DFT results

sX-LDA run on Pb2HgO2Cl2 (No. 12), (010) facet, d_slab = 3.9 Å finished: ionization potential = 6.8 eV
DFT-r2SCAN run on Bi3SbSe6 (No. 11), (010) facet, d_slab = 6.1 Å (remark: doubtful: the cells may differ in a second way, such as a distortion that only some of them made, so their differences needn't come from the stated change) finished: ionization potential = 5.3 eV
HISS+SOC run on Ba2MgB2S6 (No. 12), (100) facet, d_slab = 14.9 Å finished: ionization potential = 5.2 eV
DFT-HSE06 run on Mg2CdZnO4 (No. 121), (100) facet, d_slab = 9.4 Å finished: ionization potential = 6.9 eV
HISS run on Tl4InI5, (010)-oriented film, around 10 angstroms thick, outermost indium swapped out for gold finished: ionization potential = 5.6 eV
DFT-r2SCAN run on B2PAs (No. 122), (110) facet, d_slab = 11.5 Å finished: ionization potential = 5.5 eV
vdW-DF2 run on BeCd2ZnS4 (No. 160), (11-20) facet, d_slab = 7.7 Å finished: ionization potential = 6.4 eV
TASK run on cadmium sulfide (No. 160), (11-20) facet, d_slab = 8.2 Å finished: ionization potential = 6.4 eV [experiment: CdS (P63mc): ionisation energy = 7.21 eV]
DFT (LDA) run on CaHOF (No. 31), (100) facet, d_slab = 7.0 Å finished: ionization potential = 6.3 eV
HSE03 run on antimony trisulfide, neutral antisite antimony on the sulfur sublattice (SbS) (2-fold site) in a sheet, periodic cell with 30 atoms (remark: doubtful) finished: ionization potential = 5.5 eV
rev-vdW-DF2 run on SnSeTe (No. 62), (010) facet, d_slab = 8.0 Å finished: ionization potential = 5.1 eV
optB88-vdW run on lutetium(III) telluride (No. 148), (11-20) facet, d_slab = 14.6 Å finished: ionization potential = 5.7 eV
DFT-HSE06 run on Ba2InPbP, (010)-oriented film, ~10 Å thick, indexed on the ordered crystal's axes, outermost In replaced by Al finished: ionization potential = 3.3 eV
DFT (LDA) run on Sb2Te5 (C2/m), sheet, 3 layers finished: ionization potential = 5.2 eV
DFT-HSE06 run on MgH2OCl2 (No. 62), (001) facet, d_slab = 5.6 Å finished: ionization potential = 6.8 eV
DFT-r2SCAN run on double perovskite Sr2InReO6, (010) facet, d_slab = 8.6 Å finished: ionization potential = 4.2 eV
DFT-PBEsol run on ScSH (No. 187), (11-20) facet, d_slab = 8.7 Å finished: ionization potential = 5.0 eV
PBEsol+D3(BJ) run on CdAlAsSe (No. 160), (11-20) facet, d_slab = 6.2 Å finished: ionization potential = 5.4 eV
r²SCAN+rVV10 run on TlNiGaF6 (P312), (11-20) surface, 10.4 Å film finished: ionization potential = 6.9 eV
HISS run on ScAgP2Se6 (No. 163), atomically thin sheet, 3-layer-thick film (remark: doubtful: the cell may not be fully relaxed) finished: ionization potential = 6.7 eV
HISS run on HfMnO4 (P2/c), (010) surface, 10.3 Å film (remark: not the ground state) finished: ionization potential = 9.3 eV
DFT-PBEsol run on CaAuP (P63/mmc), (11-20) surface, 8.5 Å film finished: ionization potential = 4.1 eV
TM run on Pt3PdSe8 (No. 166), atomically thin sheet, 1 monolayer finished: ionization potential = 5.7 eV
PBEsol+D3(BJ) run on Cs3F2Cl (No. 164), (10-10) facet, d_slab = 3.8 Å finished: ionization potential = 4.6 eV